Calculated properties

MgS₂ in R-3m, (11-20) surface, 15.9-Å-thick slab; DFT (PBE); VBM depth below vacuum: 5.16 eV
Mo₃SSe₅ in Cm; PBE+D3(BJ); average interlayer spacing: 6.295 angstrom
CsNC in Amm2, (010) surface, 14.4-Å-thick slab; DFT (PBEsol); electron affinity: 1.53 eV
InTe, point defect Pb_{In} in a sheet, x_Pb = 5.56%; DFT (PBEsol); calculated widest gap in the density of states around E_F: 0.814 eV; calculated E_gap (HOMO-LUMO): 0.000 eV